Within r²SCAN, tetragonal TiFeGa2 [P4/mmm, #123] is found to have a reflectance (450 nm) of 43 %, a reflectance (550 nm) of 45 %, a reflectance (633 nm) of 52 % and a reflectance (650 nm) of 53 %.
Within r2SCAN+rVV10 shifted to the HSE06 gap, monoclinic NaYBr4 [P2/m, #10] is found to have an onset of direct absorption at 1 per μm of 4.71 eV, a theoretical onset above band gap of 0.31 eV, an onset of direct absorption at 10 per μm of 5.55 eV, a direct absorption at 589 nm of 0.00 per μm and an efficiency of an ideal solar cell 0.5 μm thick by direct absorption of 0.0 %.